DFT results

1. 2H-WTe2 in P63/mmc, zirconium substitutional on tungsten (Zr(W)), 1/8 substitution: LDA (remark: doubtful: it includes the strain energy of another functional's geometry) energy of substitution -1.48 eV
2. ordered GaSe0.75S0.25 in P-6m2, cadmium substitutional on gallium (Cd(Ga)) (site 2 of 4), doped with 12.5% cadmium: PBEsol+D3(BJ) (remark: doubtful) net spin magnetization integrated over the cell 0.208 μB, largest single-site spin moment (m_max) 0.044 μB
3. C6 Nb2 Ta3 Ti1 in P-1, silicon substitutional on carbon (Si(C)) (next to 2 Nb, 3 Ta and 1 Ti), 1/12 substitution: r2SCAN+SOC (remark: doubtful: it includes the strain energy of another functional's geometry) energy of substitution 3.68 eV
4. Au1 In1 Te2 in Pccm, atomically thin sheet, 2 layers thick: r2SCAN+D3(BJ) cleavage energy Ecl 0.34 J/m2
5. Mo6 W1 in I4/mmm, (101) slab, 9.3 Å thick layer: optB88-vdW electronic density of states near the Fermi level (within about 0.2 eV) 0.747 states/eV per atom
6. C2 Sb1 Sc4 Te1 in P-6m2: HSE computed E_gap 0.00 eV
7. wolframite-type ScNbO4 in P2/c, molybdenum substitutional on niobium (Mo(Nb)), 1/4 substitution: r²SCAN net spin magnetization integrated over the cell 1 μB
8. I2 S2 Zr1 in C2/m: N12-SX computed width of the largest electronic gap close to EF 2.222 eV, computed HOMO-LUMO gap 2.222 eV